Simulation summary

* low-density a-InGaZnO4 model with ρ = 5.24 g·cm⁻³, O atom (bonded to 3 In and 1 Ga at 1.93 to 2.33 Å), pristine structure from quench run 5: HSE06 on r2SCAN geometries (remark: such values missed their lab check; a learned potential made the glass) ¹⁷O quadrupole coupling constant (C_Q) -2.34 MHz